We ran r²SCAN on monoclinic O14 P5 Tb1 in P2₁/c, no. 14 (remark: 4f levels left out) and found that its convex hull distance ΔE_hull is 0.0 meV/atom and its density is 3.58 g/cm3.
When Ce4NbO10 in R-3m is calculated with HSE, the calculated bandgap energy is 0.0 eV.
We ran r²SCAN on monoclinic Mo1 Ta3 W6 in P2₁/m, no. 11 and found that its density of electronic states at εF is 0.39 per eV per atom.
We ran r²SCAN on tetragonal Ca3 Zn2 in P4₂/mnm, no. 136 and found that its Ca 3d projected DOS at the Fermi level (states/eV per Ca atom) is 0.49 and its Zn 3d projected DOS at the Fermi level (states/eV per Zn atom) is 0.004.
We ran HSE on monoclinic Be1 Cs1 F6 Gd1 in P2₁/m, no. 11 and found that its calculated bandgap energy is 9.6 eV.
We ran r²SCAN on Co8MnS8 in Fm-3m and found that its formation energy is -0.4 eV per atom.
We ran r²SCAN on tetragonal Mo4 V4 W3 in I4/mmm, no. 139 (remark: metallic, and in good metals electrons carry most of the heat) and found that its B/G ratio is 2.62, its longitudinal wave velocity is 5.77 km/s, its speed of sound (transverse waves) is 2.90 km/s, its mean sound velocity vm is 3.25 km/s, its θD is 395 K and its minimum lattice thermal conductivity κ_min is 1.1 W/(m·K).
We ran r²SCAN on Yb2MgSi2 in P4/mbm and found that its intensity reflection coefficient at 450 nm is 43 %, its intensity reflection coefficient at 550 nm is 41 %, its intensity reflection coefficient at 633 nm is 39 % and its intensity reflection coefficient at 650 nm is 39 %.
When Ca3Au4In2 in C2/m is calculated with r²SCAN, the C44 is 21.4 GPa, the C55 is 28.4 GPa, the C66 is 23.1 GPa, the C15 is -11.0 GPa, the C25 is -19.1 GPa and the C35 is -12.6 GPa.
When potassium nitrate phase IV is calculated with HSE, the calculated bandgap energy is 5.5 eV.
We ran r²SCAN on orthorhombic Ni3 Pt2 Ti3 in Pmmm, no. 47 and found that its μ0M is 0.19 T and its spin polarization of the density of states at the Fermi level is 1 %.
When Na5NdW4O16 in I41/a is calculated with r²SCAN, the me* is 7.80 m_0.
We ran r²SCAN on YZnAl in Pnma and found that its C11 is 122 GPa, its C12 is 38.6 GPa, its C13 is 47.3 GPa, its C22 is 158 GPa, its C23 is 45.0 GPa and its C33 is 142 GPa.
When monoclinic Cr1 Ge1 Li4 O6 in C2, no. 5 is calculated with r2SCAN+U shifted to the HSE06 gap, the refractive index in the long-wavelength limit is 1.99, the high-frequency dielectric constant is 3.96, the real refractive index (589 nm) is 2.08, the Δn(λ → ∞) is 0.168, the optical birefringence at 589 nm is 0.232 and the direct absorption edge (α = 1 μm⁻¹) is 2.57 eV.
We ran r²SCAN on cubic Hf6 Sn1 Ta1 in Pm3̄, no. 200 and found that its atomic volume is 22 Å³/atom.
We ran r²SCAN on tetragonal Al2 Fe2 Hf2 Ir1 Rh1 in P4̄m2, no. 115 and found that its formation energy is -0.7 eV per atom.